First-principles data

1. antipolar o-HfO2 (001) film (Pbca, freestanding, 6 cation layers thick), indexed on a 10.0 × 5.2 × 5.0 Å cell, with 2 × (O replaced by NH) on each face per 52 Å² cell: r2SCAN+rVV10 (remark: not checked against measurements; the bare film is only metastable; sensitive to the arrangement of H) ΔIP vs. bare film (bulk VBM reference, mean of both surfaces) -1.05 eV
2. silicon (100) surface in the 2×1 reconstruction with one hydrogen atom at each end of every dimer, etch step (*Si)2(*SiH)Si• + SF4(g) → (*Si)2(*SiH)SiF + SF3(g) (the dangling bond taking F from SF4), 1.18 nm² cell: rev-vdW-DF2//r2SCAN+rVV10 (remark: r2SCAN+rVV10 missed its lab check on barriers; semilocal DFT tends to lower or remove radicals' barriers) E(TS) − E(adsorbed reactants) 0.32 eV, TS energy relative to isolated reactants -0.27 eV, backward activation energy E_a,b (adsorbed products as reference) 1.78 eV
3. layered hexagonal (held flat) Al0.75Sc0.25N with Be on 8.33% of the cation sites and O on 8.33% of the anion sites, stress-free, one quasi-random Al32Sc12Be4N44O4 cell: r²SCAN (remark: not checked against measurements) energy referenced to the wurtzite polymorph 128.4 meV per formula unit
4. reactant complex (RC) for the ligand-exchange reaction TaH2F3 + AlH3 → TaH3F2 + AlH2F in the gas phase, singlet: PW6B95-D3(BJ)//ωB97X-D3(BJ) (remark: not checked against measurements) enthalpy minus the summed enthalpies of the isolated reactants, all at 298 K -138.8 kJ mol⁻¹
5. molecular O2 interstitial defect in amorphous GaZnO (Ga/Zn = 5/1), at a site beside a void where it rests at charge 0 as a triplet O2 molecule, with O bonded to no metal, and O bonded to no metal: HSE06 (remark: a learned potential made the glass; not checked against measurements, and a related check on crystals missed; one site in one model) effective correlation energy U_eff -0.29 eV
6. zeta-Nb2O5, Ar_i: r²SCAN shortest Ar–O bond length, q = +4 2.49 angstrom, shortest Ar–O bond length, q = 0 2.39 angstrom
7. a-In-Ga-O (cation ratio In:Ga = 2:1), In atom (bonded to 5 O; to 6 O without the defect; 2.17 Å from the defect) at an O vacancy (charge +2; the missing O was bonded to 3 In; nearest metals In at 2.2 Å, In at 2.3 Å, In at 2.5 Å, In at 3.4 Å and In at 3.4 Å): HSE06 on r2SCAN geometries (remark: such values missed their lab check, which had only other elements; a learned potential made the glass) ¹¹⁵In NMR quadrupolar coupling parameter C_Q -235 MHz
8. amorphous In-Ga-Zn oxide (In:Ga:Zn = 2:1:2), O atom (bonded to 3 In and 1 Zn; 3.82 Å from the defect) at an O vacancy (charge 0; the missing O was bonded to 3 In and 1 Zn; nearest metals In at 1.7 Å, Zn at 1.8 Å, In at 2.1 Å, In at 2.6 Å and Zn at 3.5 Å): r²SCAN (remark: such values missed their lab check; a learned potential made the glass) C_Q (e²qQ/h) of ¹⁷O 2.11 MHz, quadrupolar asymmetry 0.59